Crystal  Theory  Remark  Result
cubic TiN(100)/hexagonal SrAgP(10-10) junction  r2SCAN+rVV10  this method failed a lab check: work of separation  W_sep 0.690 J m⁻²
I4/mmm SrO2(001) on Fd-3m Ge(100)  r2SCAN+rVV10  -  W_sep 0.894 J m⁻²; shortest nearest-neighbour distance across the interface 1.71 Å; dipole potential step across the interface 0.319 eV
hexagonal TaB2(10-12)/bcc Mo(100) junction  r2SCAN+rVV10  -  W_sep 5.77 J m⁻²; shortest nearest-neighbour distance across the interface 2.33 Å; Φ(TaB2) − Φ(Mo) 0.207 eV
cubic SrMg(111)/TaN(10-10) (P-62m) junction, lattice match 2  r2SCAN+rVV10  -  W_sep 3.16 J m⁻²; shortest nearest-neighbour distance across the interface 2.05 Å; Φ(SrMg) − Φ(TaN) -0.811 eV
α-Ga(001)/cubic SiGe(110) junction  r2SCAN+rVV10  this method failed a lab check: work of separation  W_sep 1.56 J m⁻²
rhombohedral Ni3Se2(10-11)/orthorhombic Ag3PS4(100) junction  r2SCAN+rVV10  this method failed a lab check: work of separation  W_sep 0.752 J m⁻²
I-42d AgInSe2(101) on R-3m GeSb2Te4(0001)  r2SCAN+rVV10  -  W_sep 0.251 J m⁻²; shortest nearest-neighbour distance across the interface 2.99 Å; dipole potential step across the interface 0.300 eV
hexagonal Be(0001)/columbite CaNb2O6(100) junction  r2SCAN+rVV10  this method failed a lab check: work of separation  W_sep 0.380 J m⁻²
tetragonal MgF2(100)/tetragonal CdZnTe2(112) [zincblende (110)] junction, lattice match 3  r2SCAN+rVV10  -  W_sep 0.374 J m⁻²; shortest nearest-neighbour distance across the interface 2.24 Å; dipole potential step across the interface 0.278 eV
Pd(001) on ZrO2-ended BaZrO3(001) (cubic perovskite structure)  r2SCAN+rVV10  this method failed a lab check: a work of adhesion's change between two substrates  W_sep 1.45 J m⁻²; work of adhesion Wad (at most 2γ_metal) 1.45 J m⁻²; contact angle θ 108 °
trigonal MgCl2(0001)/rhombohedral RbSmO2(0001) junction  r2SCAN+rVV10  -  W_sep 0.147 J m⁻²; shortest nearest-neighbour distance across the interface 3.51 Å; dipole potential step across the interface 0.215 eV
Au(111) on a N-terminated MoN(11−20) substrate  r2SCAN+rVV10  -  W_sep 0.850 J m⁻²; work of adhesion Wad (at most 2γ_metal) 0.849 J m⁻²; contact angle θ 108 °; interface distance d_int 2.01 Å
rhombohedral Ni3S2(01-12)/monoclinic BiScO3(010) junction  r2SCAN+rVV10  this method failed a lab check: work of separation  W_sep 0.958 J m⁻²
tetragonal ZrS(001)/cubic Cu3Au(100) junction  r2SCAN+rVV10  -  W_sep 1.68 J m⁻²; shortest nearest-neighbour distance across the interface 2.59 Å; Φ(ZrS) − Φ(Cu3Au) -1.22 eV
R32 Ni3S2(10-11) on P21/c La2Si2O7(001)  r2SCAN+rVV10  this method failed a lab check: work of separation  W_sep 0.735 J m⁻²
hexagonal NiSb(10-11)/fcc Cu(110) junction, lattice match 4  r2SCAN+rVV10  -  W_sep 3.02 J m⁻²; shortest nearest-neighbour distance across the interface 2.32 Å; Φ(NiSb) − Φ(Cu) -0.181 eV
Fm-3m Cu(100) on I4/mcm Ir3Si(001)  r2SCAN+rVV10  -  W_sep 4.83 J m⁻²; shortest nearest-neighbour distance across the interface 2.49 Å; Φ(Cu) − Φ(Ir3Si) -0.838 eV
fcc Al(111)/pyrochlore Lu2Sn2O7(110) junction  r2SCAN+rVV10  this method failed a lab check: work of separation  W_sep 1.26 J m⁻²
bcc Na(110)/monoclinic Al2O3(100) junction  r2SCAN+rVV10  this method failed a lab check: work of separation  W_sep 0.291 J m⁻²
Al(001) on a MgF2(100) substrate  r2SCAN+rVV10  this method failed a lab check: a work of adhesion's change between two substrates  W_sep 0.200 J m⁻²; work of adhesion Wad (at most 2γ_metal) 0.200 J m⁻²; contact angle θ 146 °
orthorhombic ScGe(010)/antiperovskite Ti3InN(110) junction  r2SCAN+rVV10  -  W_sep 3.19 J m⁻²; shortest nearest-neighbour distance across the interface 2.55 Å; Φ(ScGe) − Φ(Ti3InN) -0.501 eV
Al(111) on a MgAl2O4(001) substrate  r2SCAN+rVV10  this method failed a lab check: a work of adhesion's change between two substrates  W_sep 0.510 J m⁻²; work of adhesion Wad (at most 2γ_metal) 0.507 J m⁻²; contact angle θ 121 °
orthorhombic CaTi2O4(021)/tetragonal Ba2SnO4(001) junction, lattice match 2  r2SCAN+rVV10  this method failed a lab check: work of separation  W_sep 1.71 J m⁻²
P63/mmc YSF(0001) on P-3m1 BaMg2As2(0001)  r2SCAN+rVV10  -  W_sep 1.01 J m⁻²; shortest nearest-neighbour distance across the interface 1.92 Å; dipole potential step across the interface 1.37 eV
I4/mcm CuAl2(101) on Cmce Ba5Sb4(001)  r2SCAN+rVV10  this method failed a lab check: work of separation  W_sep 1.08 J m⁻²
rhombohedral InSe(0001)/orthorhombic Ag2O3(110) junction  r2SCAN+rVV10  -  W_sep 1.01 J m⁻²; shortest nearest-neighbour distance across the interface 1.72 Å; dipole potential step across the interface -1.44 eV
tetragonal Pd4Se(001)/fcc Cu(100) junction, lattice match 2  r2SCAN+rVV10  -  W_sep 3.58 J m⁻²; shortest nearest-neighbour distance across the interface 2.45 Å; Φ(Pd4Se) − Φ(Cu) 0.188 eV
orthorhombic AlInN2(110) [wurtzite (10-10)]/rhombohedral RbDyS2(11-20) junction  r2SCAN+rVV10  -  W_sep 1.30 J m⁻²; shortest nearest-neighbour distance across the interface 2.30 Å; dipole potential step across the interface 0.652 eV
body-centered tetragonal In(001)/tetragonal Zr9S2(001) junction  r2SCAN+rVV10  -  W_sep 2.93 J m⁻²; shortest nearest-neighbour distance across the interface 2.88 Å; Φ(In) − Φ(Zr9S2) 0.267 eV
antifluorite Na2O(110)/half-Heusler LiZnP(110) junction  r2SCAN+rVV10  -  W_sep 1.38 J m⁻²; shortest nearest-neighbour distance across the interface 1.85 Å; dipole potential step across the interface -1.44 eV
I4/mcm Ta2Si(101) on P4/mbm KAlF4(001)  r2SCAN+rVV10  this method failed a lab check: work of separation  W_sep 0.309 J m⁻²
c-BN(110)/orthorhombic Cd2GeAs4(001) junction  r2SCAN+rVV10  -  W_sep 0.392 J m⁻²; shortest nearest-neighbour distance across the interface 2.28 Å; dipole potential step across the interface 0.917 eV